Simulation summary

adsorbate-free Si(001)-2×1 with SB steps in the rebonded configuration, reaction SiH2Cl2(g) → SiHCl2* + H* (dissociative adsorption) at two neighbouring rebonded atoms at a step's foot (bare Si and bare Si), in-plane supercell area 4.73 nm² / r²SCAN+rVV10 (remark: a structure isn't fully relaxed; the steps were kept buckled, though a level form with spins is lower in some methods) / Si-Si bond length of the newly formed bond in the product 2.33 Å / H-Si bond length of the newly formed bond in the product 1.49 Å